Computed values

Formula & Case & Method & F-S distance at the transition state (a bond that the reaction breaks) [Å] & Lower bound on the transition state's imaginary frequency [cm-1] \\
\hline
clean AlN(10$\bar{1}$0) & etch step SF6(g) → 3 F (each on 1 Al) + SF3 (on 1 N) (SF6 breaking its S-F bond), 0.93 nm² cell & r2SCAN+rVV10 & 1.72 & 531 \\